First-principles data

Task: estimate the r2SCAN-D4//rev-vdW-DF2 result for the sublimation Ga2(C6H14N3)2(Et)4(s) → Ga2(C6H14N3)2(Et)4(g) (molecular crystal, sp. gr. P-1, Z(primitive) = 1) (remark: the same calculation in rev-vdW-DF2 missed its lab check on differences between like compounds).
Answer: electronic sublimation energy (no vibrational corrections) 147.3 kJ/mol, sublimation enthalpy at 298 K, estimated as the static lattice energy magnitude minus 2RT 142.3 kJ/mol and D4 London dispersion contribution to the sublimation energy (no vibrations) 97.1 kJ/mol

Q: What does r²SCAN give for Al substituting for W at the coincidence interface of tetragonal WSi2(110) with Ti-terminated TiN(111) (substituting for W 3.4 Å from the interface plane, one solute atom per 0.71 nm², matched at 4:9 surface cells, rotated by 0.2°, TiN strained by 1.2% and 0.4%) (remark: not checked against measurements; an idealized interface, with no sites tried inside the TiN)?
A: The segregation energy E_seg (zero: solute substituting in bulk WSi2, negative: bound) is -0.82 eV.

Task: estimate the optB88-vdW//rev-vdW-DF2 result for adsorbed MoOI2 on Mo(110) with preadsorbed O at 10.7 atoms/nm² (supercell area of 1.12 nm²) (remark: the same calculation in rev-vdW-DF2 missed its lab check on clean surfaces; the layer rearranges into a higher form than its reference, and a lower one may exist; an adsorbed state may be short-lived; the layer has a lower arrangement that the search missed).
Answer: adsorbate binding energy (negative = attractive) -3.79 eV and ΔΔE_ads vs. clean surface (positive = weaker binding) 2.33 eV

Task: estimate the GGA-PBEsol result for interstitial carbon in an m-ZrO2(010) stack contacted on both sides by TiN(001) electrodes, with an O excess of 5.5 nm⁻² (d = 1.3 Å from the electrode's outermost plane, interface 1, 9.2×10¹³ cm^-2) (remark: one site in one model; not checked against measurements).
Answer: formation energy at the electrode's Fermi level (against graphite) 1.60 eV

Task: estimate the HSE result for a Si dangling bond (backed by three Si, a centre of the Pb family) near the interface of SiO2 on (110) silicon (depth in Si = 0.8 Å, relative to interface 2) (remark: one site in one model; one charge is only metastable; this method failed its lab check).
Answer: thermodynamic charge-state transition energy (0/-1) from the top of the silicon valence band 1.14 eV, thermodynamic transition level (0/-1), energy below the conduction band minimum of Si -0.01 eV, (0/-1) charge transition level above the a-SiO2 VBM 4.74 eV and (0/-1) charge transition level below the CBM of amorphous SiO2 2.74 eV

Q: What does r2SCAN+rVV10 give for monoclinic ZrO2 (P21/c) alloyed with Sc and Nb at 6.25% and 6.25% of the metal sites, respectively (fully relaxed Zr28Sc2Nb2O64 supercell, one special quasi-random structure)?
A: The average AIM (Bader) charge of Sc is 2.13 e, the average AIM (Bader) charge of Zr is 2.68 e, the average AIM (Bader) charge of Nb is 2.88 e and the average AIM (Bader) charge of O is -1.33 e.

Task: estimate the RPBE on rescaled r2SCAN geometries result for a freestanding 0.8-nm-thick (0001)-oriented thin film of MoP [P-6m2] (5 atomic layers, P-terminated on both sides, T = 300 K, transport along [11-20]) (remark: not checked against measurements).
Answer: width-normalized ballistic conductance 8.21 G₀/nm, Sharvin conductance per unit cross section GSh/A 0.795 ×10¹⁵ S/m², conductance per unit cross section relative to bulk in the ballistic limit 1.32 and conductivity ratio σ/σ_bulk assuming equal, constant relaxation times 0.586

Q: What does ωB97M-V//ωB97X-D3(BJ) give for gaseous Mo(CO)2⁺ (sextet, cation of: dicarbonylmolybdenum)?
A: The ΔE_elec (quartet − sextet) is 0.16 eV.

Q: What does r2SCAN+rVV10//rev-vdW-DF2 give for the surface reaction Ir(CO)3(ads) + AlH3Cl(ads) → IrH(CO)3(ads) + AlH2Cl(ads) on Ir(111) (remark: this method puts whole depositions too far uphill; a bond is so stretched that an adsorbate may be little more than its pieces)?
A: The ΔrE for separately adsorbed species is 0.21 eV.

Task: estimate the HSE06-D3//r2SCAN+rVV10 result for SiMe3(NMe2) adsorbed on bare hexagonal La2O3(0001) (coverage 0.83 per nm², intact) (remark: not checked against measurements).
Answer: electronic adsorption energy ΔE_ads, exothermic negative -1.20 eV

Q: What does ωB97M-V/C-PCM//B3LYP-D4 give for the aqueous cleavage of the Si-N bond of Si(NH2)2F-NHSiH3 (a cluster model of silicon nitride) by HF2⁻ (4 further explicit waters, etchant at 1 mol/L, a second alternative to the lowest path found, associative path) (remark: this method missed its lab check; ωB97M-V's Si-N barriers are far below those from measured etch rates)?
A: The largest free energy barrier at 25 °C measured from the reactants or any preceding minimum is 54.6 kJ/mol.

Task: estimate the HSE result for near-interfacial V_O in an amorphous Hf0.5Zr0.5O2/SiO2 bilayer, both layers amorphous (site with 1 Si and 1 Zr neighbors in amorphous Hf0.5Zr0.5O2, 0.3 Å away from interface 1) (remark: one site in one model; a lower structure may be missing; this method missed its lab check).
Answer: (+2/0) charge transition level above the a-Hf0.5Zr0.5O2 VBM 3.26 eV, (+2/0) charge transition level below the CBM of amorphous Hf0.5Zr0.5O2 2.05 eV, (+2/0) charge transition level above the a-SiO2 VBM 4.04 eV and (+2/0) charge transition level below the CBM of amorphous SiO2 3.43 eV

Q: What does HSE06 on r2SCAN geometries give for AlN [P63mc] (wurtzite structure, in shear on (11-22) along [11-2-3], other stresses relaxed) (remark: on a coarse k-mesh that may miss the band edges)?
A: The Eg at σ_max(r2SCAN) is 4.94 eV.

Q: What does r2SCAN-D4//ωB97X-D3(BJ) give for the gas-phase electron-impact dissociative ionization Ir(O2CH) + e⁻ → Ir⁺ + O2CH + 2e⁻ (remark: not checked against measurements; a ground state's spin is unsure)?
A: The 0 K thermochemical threshold energy is 11.90 eV.

Q: What does RPBE//rev-vdW-DF2 give for the bond scission of adsorbed SiI2N(CH3)2 that gives N(CH3)2* and SiI2* on the Si-terminated (10-12) surface of NbSi2 (remark: not checked against measurements; the surface itself rearranges)?
A: The ΔrE for separately adsorbed species is -0.18 eV.

Q: What does CCSD(T)//ωB97X-D3(BJ) give for the gas-phase ion-pair formation e⁻ + OtBu → Me2CO⁺ + CH3⁻ + e⁻ (parent molecule: tert-butoxyl radical) (remark: not checked against measurements)?
A: The 0 K thermochemical threshold energy is 9.69 eV.

Task: estimate the scalar-relativistic MP2 result for a free pair of neutral yttrium and cadmium atoms (head-on impact, CM-frame energies, lowest electronic state obtained) (remark: not checked against measurements).
Answer: distance of closest approach at 3000 eV 0.4843 angstrom

Q: What does B3LYP-D4/C-PCM give for the aqueous cleavage of the Si-Si bond of Si(SiH3)(PH2)(OH)-SiH3 (a cluster model of silicon with phosphorus) by F⁻ (1 M etchant, 3 more waters treated explicitly, associative channel) (remark: this method missed its lab check)?
A: The ΔG(lower → upper point) at T = 25 °C using the barrier-determining pair from ωB97M-V is 88.9 kJ/mol.

Task: estimate the r²SCAN result for an O atom (bonded to 1 In and 2 Ga; 3.66 Å from the defect) at an O vacancy (charge 0; the missing O was bonded to 2 In and 1 Ga; nearest metals In at 1.8 Å, In at 2.3 Å, Ga at 2.6 Å, Ga at 3.0 Å and Ga at 3.3 Å) in amorphous In-Ga-Zn-O (In:Ga:Zn = 3:2:1) (remark: not checked against measurements; a learned potential made the glass; it may ionize in a larger cell; with the core hole its sign may differ).
Answer: O 1s binding energy shift in the initial-state approximation, relative to the O mean in the pristine film -0.27 eV and O 1s BE shift (initial state only, same atom, defective minus pristine) -0.34 eV

Task: estimate the r²SCAN result for a Zn atom (bonded to 4 O; 2.59 Å from the defect) at interstitial H (charge +1; as a hydroxyl; nearest metals Zn at 2.5 Å, Zn at 2.6 Å, In at 2.6 Å, In at 2.6 Å and In at 2.8 Å) in amorphous In-Ga-Zn oxide (In:Ga:Zn = 5:1:6) (remark: such values missed their lab check; a learned potential made the glass).
Answer: ⁶⁷Zn NMR quadrupolar coupling parameter C_Q 20.2 MHz and electric field gradient asymmetry parameter 0.13

Q: What does RPBE give for SiH3Cl on the bare TiN(100) surface (coverage 0.86 per nm², reacted: split into SiH3 (on N and Ti) and Cl (on Ti), 1 Si-Cl bond opened) (remark: the same calculation in r2SCAN+rVV10 missed its lab check; other products may be lower)?
A: The ΔE_ads, reactive, from the gas phase (exothermic < 0) is -0.46 eV.

Q: What does r2SCAN ΔSCF on r2SCAN+rVV10 geometries give for an S atom (in C2H5S; bonded to C, and to 2 Hf of the surface) of reacted EtSH (split into C2H5S (on Hf) and H (on O)) on clean monoclinic HfO2(001) slab (surface coverage 0.95 nm⁻²) (remark: not checked against measurements; the surface is metastable, as it has a lower form; other products may be lower)?
A: The shift in sulfur 2p3/2 binding energy from that of sulfur bonded to hydrogen and carbon in ethanethiol vapour is -1.87 eV, the initial-state part of the S 2p3/2 shift (relative to S bonded to H and C in gaseous EtSH) is 0.27 eV and the final-state (screening) part of the S 2p3/2 shift (relative to S bonded to H and C in gaseous EtSH) is -2.14 eV.

Q: What does r²SCAN give for substitutional tungsten on an copper site in a-Cu50Ta50 (averaged over sites) (remark: a learned potential made the glass)?
A: The Bader charge of W is -0.43 e, the W Bader volume is 17.2 Å3, the local magnetic moment of W is 0.0 Bohr magnetons and the minimum interatomic distance to W is 2.52 angstrom.

Task: estimate the ωB97M-V//ωB97X-D3(BJ) result for gaseous WOF (name: fluorooxotungsten) (remark: not checked against measurements).
Answer: ionisation energy (vertical) 9.43 eV, adiabatic ionization potential 8.79 eV and VEA 1.87 eV

Q: What does RPBE ΔSCF on r2SCAN+rVV10 geometries give for a Cl atom (bonded to Zr, and to Si of the surface; one of 2 alike) of intact adsorbed ZrCl4 on clean Si-Co-Si trilayer-terminated CoSi2(111) (surface coverage 0.91 nm⁻²) (remark: not checked against measurements; at best metastable, as a reacted form is lower)?
A: The Cl 2p3/2 core-electron binding energy shift (ΔCEBE) relative to Cl bound to Zr in an isolated ZrCl4 molecule once the adsorbate-free substrate's work function is added is -2.06 eV.

Q: What does r2SCAN+rVV10 give for the ligand transfer F* + AlCl2(CH3) → Cl* + AlFCl(CH3), which hands Cl to a top Zn atom (originally bonded to 4 F and 1 O) on fluorinated wurtzite ZnO(10-10), with 11.9 F per nm² (1.34 nm² cell) (remark: the surface is metastable, as it has a lower form)?
A: The r(Cl-Zn) at the TS, bond formed is 2.46 angstrom, the r(Al-F) at the TS, bond formed is 1.74 angstrom, the r(Al-Cl) at the TS, bond broken is 2.51 angstrom, the r(F-Zn) at the TS, bond broken is 2.23 angstrom and the lower bound on the imaginary frequency of the transition state is 69 cm^-1.

Task: estimate the ωB97M-V/SMD//B3LYP-D4 result for the reaction of Si(CH3)2(NH2)–NHSiH3 (model compound for SiCN) with HF and the H3O⁺ ion that cleaves the Si–N linkage in water (3 additional explicit water molecules, 1 M preassociated etchant, associative pathway) (remark: this method missed its lab check; in ωB97M-V/SMD it lies below a neighboring minimum, so is no barrier from that side).
Answer: free energy of the hydrogen-transfer transition state TS2 with respect to the isolated reactants at 25 °C -47.9 kJ/mol

Q: What does rev-vdW-DF2//PBE0-D3(BJ) give for the gas-phase reaction cyclo[C(C(CH2)(CH3))CHCHC(CH3)CHCH] → cyclo[C(C(CH2)2)CHCHC(CH3)CHCH] + H?
A: The ΔrH(298 K) is 362.1 kJ/mol.

Task: estimate the rev-vdW-DF2 result for a single Hf adatom on one-layer MoS2 (remark: the same calculation in r2SCAN+rVV10 missed its lab check on barriers; the adatom is metastable, as it's lower once it enters or rearranges the surface; it may sink or react before it hops; assumes that the spin changes freely along the path).
Answer: hopping barrier along the easiest diffusion direction 0.707 eV

Q: What does DD-PBE0 on HSE06 geometries give for a Si-site vacancy next to H in an interstitial position in 4H-SiC (4H polytype, charge -1, spin 1, on the hexagonal site of Si, about C3v symmetry, nucleus: Si with 4 C at 1.83 to 1.91 Å, 1.83 Å from the atom with the most spin, mean of 6 alike) (remark: the isotropic part lacks core polarization)?
A: The isotropic HFCC of ²⁹Si is 10.4 MHz and the ²⁹Si anisotropic HFCC A_aniso (A∥ = A_iso + 2A_aniso) is -0.47 MHz.

Q: What does rev-vdW-DF2 give for 1,3-CHD/Ni(111) (chd: 1,3-cyclohexadiene)?
A: The d_min(C–Ni), adsorbate C to surface Ni is 2.00 angstrom and the length of the longest C-C bond within the adsorbed species is 1.53 angstrom.

Q: What does r²SCAN give for the NbAl3(100) surface [I4/mmm] (D022 structure, 15.3 Å slab, relaxed in the 1×1 cell, cut between atomic planes 1.92 Å apart, with Nb and Al outermost on both sides, for the Al atom 1.89 Å below the outermost atom)?
A: The outward relaxation relative to the bulk-terminated position is 0.03 angstrom, the displacement parallel to the surface from the ideal bulk site is 0.00 angstrom, the Bader effective charge Q is 0.22 e and the nearest-neighbor Al-Al distance is 2.689 angstrom.